Calculated properties

formula; case; theory; remark; relative Gibbs energy of the pre-reactive complex (25 °C, separated reactants as zero) [kJ mol⁻¹]; ΔG(separated reactants → product complex) at 25 °C [kJ mol⁻¹]
Si-Br cleavage reaction between the OH⁻ anion and halogen-etched silicon in aqueous media (cluster model: Si(SiH₃)₃-Br); adduct-free direct pathway, 1 M etchant, 4 added explicit waters; r2SCAN-D4/SMD//B3LYP-D4; this method missed its lab check; 31.2; -85.3